{"compound": "gaseous [Ag(NEtMe)]2", "method": "ωB97M-V//PBE0-D3(BJ)", "spin multiplicity of the lowest-energy spin state": 1}
{"compound": "cobalt silicide CoSi", "space_group": "P213, cubic", "system": "Si randomly substituted for Co, defect-to-lattice-site ratio 3.1:100, corresponding to 6% of the cobalt positions", "method": "LDA on PBEsol geometries", "electronic density of states at the Fermi energy, N(EF) [states/(eV atom)]": 0.39}
{"compound": "HfI4 adsorbed on fluorinated monoclinic HfO2(-111), with 18.3 F per nm²", "system": "coverage 0.76 per nm², reacted: split into HfI3 (on F) and I (on Hf), 1 Hf-I bond opened", "method": "ωB97M-V//r²SCAN+rVV10", "remark": "not checked against measurements; the surface is metastable, as it has a lower form; other products may be lower", "adsorption energy with surface reaction, referenced to the gas-phase molecule (exothermic negative) [eV]": -1.71}
{"compound": "titanium aluminum carbide Ti2AlC", "space_group": "P63/mmc, hexagonal", "system": "B bound to the C vacancy, B at a site neighboring 6 Ti", "method": "r2SCAN meta-GGA", "remark": "not checked against measurements", "interstitial B–vacancy binding energy without zero-point correction (positive = attractive) [eV]": 2.05, "ZPE-corrected binding energy of interstitial boron to the vacancy (positive for attraction) [eV]": 2.00}
{"compound": "Si(100)-(2×1):Cl with one Cl on each dimer atom", "system": "etch step (*Ge)SiCl3 + *Ge-Cl → *Ge-*Ge + SiCl4(g) (SiCl4 leaving, with a neighbour's Cl; once the site has reacted with 2 Cl2; Ge in place of three of the site's Si neighbours), 1.18 nm^2 surface supercell", "method": "r²SCAN+rVV10", "remark": "this method missed its lab check on desorption; a better way to the gas may need less; includes the strain of a crowded layer; other bonds change too", "E_des(product) [eV]": 0.22}
{"compound": "CH3CH(CH3)CH2C(CH3)CH3(a) → CH3CH(CH3)CHC(CH3)CH3(a) + H(a) on the Ru(0001) facet", "method": "r²SCAN+rVV10//rev-vdW-DF2", "remark": "the same calculation in rev-vdW-DF2 missed its lab check", "forward activation barrier from the adsorbed reactant [eV]": 0.27}
{"compound": "zinc-blende SiGe", "system": "H–B complex (H_i–B_Ge), an ordered alloy, charge 0, atom: B with 1 H at 1.35 Å and 3 Si at 2.07 Å, part of the defect", "method": "PBEsol ΔSCF on r²SCAN geometries", "remark": "such values missed their lab check, which had only other elements; one k-point can split like atoms by about 0.3 eV; less sure, as charge may have moved towards the hole", "B 1s BE shift referenced to the boron-on-germanium defect with charge -1 [eV]": 0.72}
{"compound": "wurtzite ZnO", "system": "(0001) film at +2% biaxial strain", "method": "r²SCAN+rVV10", "mean Born effective charge of Zn, ⊥ c [e]": 2.11, "mean c-axis Born effective charge of Zn [e]": 2.12, "mean Born effective charge of O, ⊥ c [e]": -2.11, "mean c-axis Born effective charge of O [e]": -2.12}
{"compound": "HF2⁻ attack on cluster-modeled low-k organosilicate (SiF3-CH3) in water with Si-C bond rupture", "system": "1 further explicit water, etchant at 1 mol/L, an alternative to the lowest path found, associative path", "method": "r²SCAN-D4/SMD//B3LYP-D4", "remark": "this method missed its lab check; with so few waters the separated reactants lie too high, so the etchant seems too reactive", "effective activation Gibbs energy at 25 °C (maximum rise above the lowest preceding minimum, reactants included) [kJ/mol]": 110.7}
{"compound": "(101) surface of α-cristobalite SiO2 with 4.9 Q³ silanols/nm²", "system": "band of the O-H stretch of OH bonded to Si (2 modes per cell) at the reacting site before the step Mo(CO)6 → Mo(CO)5* + CO, supercell cross-section 1.6 nm²", "method": "r²SCAN+rVV10", "mean bond distance of the stretching bonds [Å]": 0.964, "longitudinal Cartesian force constant between the bonded atoms [eV/Å²]": 48.9}
{"compound": "clean W(110) surface", "system": "Cl atom (bonded to 3 W of the surface) of reacted HCl (split into Cl (on W) and H (on W)), 0.88 nm⁻² coverage", "method": "RPBE ΔSCF on r²SCAN+rVV10 geometries", "remark": "not checked against measurements; other products may be lower", "Cl 2p3/2 binding energy plus the adsorbate-free surface's work function minus the 2p3/2 binding energy of Cl bonded to H in gaseous HCl [eV]": -3.07}
{"compound": "zinc sulfide ZnS", "space_group": "F-43m, cubic", "system": "1/2[1-10](111) slip, glide-type plane, not shuffle", "method": "r2SCAN meta-GGA", "remark": "not checked against measurements", "γus (normal and lateral relaxation) [mJ/m²]": 774, "normalised shear displacement at the peak of the γ-line, relaxed laterally and along the normal": 0.75}
{"compound": "4H-SiC", "space_group": "P63mc, hexagonal", "system": "substitutional Be on the C site (Be_C), 4H polytype, quasicubic carbon site, -2 charge state, defect density 1 × 10²⁰ cm⁻³, without phonon-electron scattering", "method": "PBEsol (partly with r²SCAN force constants) + T-matrix and Boltzmann transport", "remark": "the same calculation in r2SCAN missed its lab check on dopants that give free carriers; the defect's scattering is probably a little low; the change in the bonds probably reaches beyond the atoms calculated", "⟨τph-def⁻¹⟩ at 2 THz (IFC perturbation only) [ns⁻¹]": 0.21, "⟨τph-def⁻¹⟩ at 3 THz (IFC perturbation only) [ns⁻¹]": 1.1, "⟨τph-def⁻¹⟩ at 4 THz (IFC perturbation only) [ns⁻¹]": 4.0, "⟨τph-def⁻¹⟩ at 6 THz (IFC perturbation only) [ns⁻¹]": 45, "⟨τph-def⁻¹⟩ at 8 THz (IFC perturbation only) [ns⁻¹]": 140, "⟨τph-def⁻¹⟩ at 12 THz (IFC perturbation only) [ns⁻¹]": 110}
{"compound": "one Ne atom on suspended graphene with a hexagonal hexavacancy whose 6 edge carbons are substituted with N", "method": "HSE06-D3(BJ) on r²SCAN+rVV10 geometries", "remark": "r2SCAN+rVV10 missed its lab check on the few such cases measured", "adsorption energy E_ads in the physisorbed state (negative when bound) [eV]": -0.048}
{"compound": "third transition state in the aqueous cleavage of the Hf-N bond of Hf(OH)3-NH2 (a cluster model of the oxidised surface of a nitride of Hf) by H2O2 (keeping its O-O bond)", "system": "3 further explicit waters, etchant at 1 mol/L, a path on which the metal first binds the new group; at this point: Hf-O forms and 2 H transfers", "method": "B3LYP-D4/C-PCM", "length of the Hf–N bond to the leaving group [Å]": 2.394, "absolute value of the imaginary frequency [cm-1]": 1184, "forming Hf–O bond distance [Å]": 2.174, "forming bond–leaving group bond angle [deg]": 80}
{"compound": "B33 NiZr", "space_group": "Cmcm, orthorhombic", "system": "r2SCAN-relaxed structure, a < c < b", "method": "r²SCAN+SOC + Boltzmann transport with a constant relaxation time", "remark": "the same calculation in r2SCAN missed its lab check on Hall coefficients for a constant mean free path; the lattice has imaginary phonons at 295 K in one or more functionals; a component's sign depends on the scattering that is assumed", "ordinary RH at 295 K (H ∥ a, low-field limit, negative if electron-like) [×10⁻¹⁰ m³/C]": -2.72, "low-field ordinary Hall constant at 295 K for a field applied along the b direction (positive if hole-like) [×10⁻¹⁰ m³/C]": 0.283, "weak-field ordinary Hall constant at 295 K for a c-axis field (positive if hole-like) [×10⁻¹⁰ m³/C]": -2.41, "directional mean of the ordinary Hall coefficient for ωcτ ≪ 1 at 295 K (RH < 0 for electrons) [×10⁻¹⁰ m³/C]": -1.61}
{"compound": "NiAl intermetallic", "space_group": "Pm-3m, cubic", "system": "N in an interstitial position (N_i), p(NH3) = p(H2) = 1 bar, assuming no compound formation", "method": "r2SCAN meta-GGA", "remark": "not checked against measurements", "log10 of the nitrogen solubility (atoms per host atom) at 100 °C": -27.9, "log10 of the nitrogen solubility (atoms per host atom) at 400 °C": -14.8, "log10 of the nitrogen solubility (atoms per host atom) at 800 °C": -8.4}
{"compound": "reaction Mo(PhEt)2* + O* → Mo(PhEt)* + cyclo[C(CH2CH3)(O)CHCHCHCHCH]* on Mo(321)", "system": "PhEt: ethylbenzene", "method": "harmonic transition-state theory on RPBE//rev-vdW-DF2", "remark": "close to its periodic image, so may depend on the cell's size; the saddle is only one stage's, and another may be higher; DFT didn't follow the whole path", "base-10 logarithm of the per-site forward rate constant in s⁻¹ at 200 °C and unit coverages": -14.3, "base-10 logarithm of the per-site forward rate constant in s⁻¹ at 300 °C and unit coverages": -9.7, "base-10 logarithm of the per-site forward rate constant in s⁻¹ at 400 °C and unit coverages": -6.5, "log10 of the reverse rate constant in s⁻¹ at 300 °C, per site at unit coverages": 3.5}
{"compound": "β-Si3N4 (0001) surface with NH2 and NH densities of 6.0 and 6.0 nm⁻², respectively", "system": "reaction N-H* + SiMe3(NMe2) → N-SiMe2(NMe2)* + CH4 (first ligand exchange), periodic surface cell, 1.50 nm²", "method": "rev-vdW-DF2//r²SCAN+rVV10", "remark": "not checked against measurements", "E_ads before reaction (negative = bound) [eV]": -0.50, "reaction energy from separated reactants to separated products [eV]": -0.99, "E_rxn at the most stable site found (separated products vs. separated reactants) [eV]": -1.07, "pre-desorption reaction energy, from separated reactants to adsorbed products [eV]": -1.01, "energy required to desorb the gaseous product [eV]": 0.01}
{"compound": "a-Si2N2O", "system": "reaction Si-O + HCl → Si-Cl + H-O of one molecule with one Si-O bond, reactant complex at a single typical site: bond length 1.6 Å, Si under attack with 3 O and 1 N neighbors, departing O with 2 Si neighbors and a bond angle of 145°", "method": "r²SCAN+rVV10", "remark": "a learned potential made the glass", "net charge on the attacked Si by Bader partitioning [e]": 3.22, "leaving O Bader charge [e]": -1.65, "Bader charge on the Cl atom of the molecule [e]": -0.39, "transferred-H Bader charge [e]": 0.33}
{"compound": "the gas-phase dissociative electron attachment e⁻ + (SiMe2OMe)2O → CH3Si(O)(CH3)OCH3 + SiMe2(OMe)⁻", "system": "parent molecule: 1,3-dimethoxytetramethyldisiloxane", "method": "r²SCAN-D4//ωB97X-D3(BJ)", "remark": "not checked against measurements", "thermodynamic threshold energy at 0 K [eV]": 4.94}
{"compound": "cubic BAs", "system": "substitutional H on the As site (H_As), charge state 0, optimized geometry with off-center H", "method": "r²SCAN + T-matrix and Boltzmann transport", "remark": "this method missed its lab check; rough, as it's largely extrapolated to long waves", "κ_lat(300 K) at a defect concentration of 1×10²¹ cm⁻³ [W/m·K]": 33.7}
{"compound": "B-Nb2O5", "space_group": "C2/c", "system": "interstitial Na", "method": "r2SCAN meta-GGA", "sodium Bader net charge at a total defect charge of +1 [e]": 0.85}
{"compound": "O vacancy in the vicinity of the a-SiO2/a-Al2O3 interface", "system": "a-SiO2 side, 5.9 Å from interface 2, site with 2 Si nearest neighbors, Fermi level at the valence band maximum of a-Al2O3, O2 molecule reference", "method": "HISS", "remark": "one site in one model; not converged with the cell's size; not checked against measurements", "formation energy, charge state +2 [eV]": 0.66, "formation energy, charge state +1 [eV]": 4.27}
{"compound": "body-centered cubic W(100) covered by a thin melt-quenched SiOCH overlayer", "system": "surface cell of 161 Å², layer of 53 atoms/nm², ensemble average over 2 samples", "method": "LAK + Boltzmann transport", "remark": "the same calculation in r2SCAN missed its lab check; a learned potential made the layer; the bare face reconstructs in this cell; a lower electronic state was found but not used", "degree of diffuse electron scattering, 1 - p (0 when purely specular)": 0.835, "one surface's contribution to (ρ − ρ0)d in a thick film [μΩ cm nm]": 19.13}
{"compound": "isolated neutral Kr–Zr atom pair", "system": "b = 0 trajectory on the lowest electronic state found, as a function of relative translational energy", "method": "scalar-relativistic Hartree-Fock", "remark": "not checked against measurements", "apsis of the collision at 1 eV [Å]": 2.551, "apsis of the collision at 3 eV [Å]": 2.219, "apsis of the collision at 10 eV [Å]": 1.861, "apsis of the collision at 30 eV [Å]": 1.531, "apsis of the collision at 100 eV [Å]": 1.188, "apsis of the collision at 300 eV [Å]": 0.899}
{"compound": "amorphous indium gallium zinc oxide with an atomic ratio of In:Ga:Zn = 4:1:1", "system": "O atom (neighbours Ga at 1.90 Å (which has 4 O), In at 2.23 Å (5 O), In at 2.26 Å (6 O), In at 2.28 Å (6 O); 3.59 Å from the defect) at an O vacancy holding one H (charge -1; as H on metal; the missing O was bonded to 1 In and 2 Ga; nearest metals Zn at 1.7 Å, In at 1.8 Å, In at 2.3 Å, In at 2.4 Å and Ga at 3.5 Å)", "method": "r2SCAN meta-GGA", "remark": "such values missed their lab check; a learned potential made the glass; metals trap two of the electrons, and in HSE06 such forms are almost never as stable as charge +1", "¹⁷O C_Q [MHz]": 2.14, "quadrupolar asymmetry parameter ηQ": 0.16}
{"compound": "amorphous phase of InGaZnO4 (270 K/ps quench)", "system": "O atom (neighbours Zn at 1.93 Å (which has 4 O), Zn at 2.05 Å (4 O), In at 2.18 Å (6 O), In at 2.39 Å (6 O); 2.59 Å from the defect) at an O vacancy (charge 0; the missing O was bonded to 1 In, 1 Ga and 2 Zn; nearest metals Ga at 1.5 Å, Zn at 1.8 Å, In at 2.3 Å, Zn at 2.6 Å and Ga at 3.4 Å), broadened by 1 eV, energy scale aligned to the experimental peak of ZnO", "method": "r²SCAN with half a core hole", "remark": "such values missed their lab check; a learned potential made the glass; the structure isn't a minimum in HSE06; includes a lasting rearrangement of the glass", "O K-edge XANES onset energy at σ = 0.25 Mb [eV]": 531.01, "O K-edge XAS intensity-weighted average energy (IWAE, 528–548 eV) [eV]": 538.49, "O K-edge XANES peak energy (peak 1 of 3) [eV]": 533.7, "hν at the 2nd of 3 O K-edge absorption maxima [eV]": 537.9, "O K-edge XAS peak energy E_peak (3rd of 3) [eV]": 541.1}
{"compound": "vapor-phase ligand metathesis of WBr5 with Si2H6 giving WHBr4 and SiH3SiH2Br", "method": "ωB97M-V//ωB97X-D3(BJ)", "κ_Eckart (highest TS, 100 °C)": 1, "κ_Eckart (highest TS, 200 °C)": 1, "κ_Eckart (highest TS, 300 °C)": 1, "κ_Eckart (highest TS, 400 °C)": 1}
{"compound": "tetragonal P42/nmc Hf0.5Zr0.5O2 with Ge substituting 6.25% of the cations", "system": "lattice-matched to the polar phase's (111) plane under +3% biaxial strain, own minimum-energy orientation, cation disorder from a single Hf15Zr15Ge2O64 SQS", "method": "DFT-LDA", "remark": "not checked against measurements; the tetragonal cell is distorted, and is tetragonal only on average", "shortest cell edge in the pseudocubic setting [Å]": 5.033, "pseudocubic lattice parameter bpc, with apc ≤ bpc ≤ cpc [Å]": 5.095, "length of the longest pseudocubic cell edge [Å]": 5.183}
{"compound": "[SiF4(OH)]⁻ anion in water", "system": "trigonal-bipyramidal geometry, singlet state", "method": "B3LYP-D4/C-PCM with no outer waters", "highest ν_harm [cm-1]": 3814}
{"compound": "wurtzite-structure AlN containing 4.17 at.% strontium and 4.17 at.% zirconium relative to total cations", "system": "zero pressure, one Al44Sr2Zr2N48 SQS", "method": "r²SCAN+rVV10", "volume/cation [Å³]": 21.76, "ratio of lattice constants c/a": 1.589, "mean dimensionless internal parameter, u": 0.3842}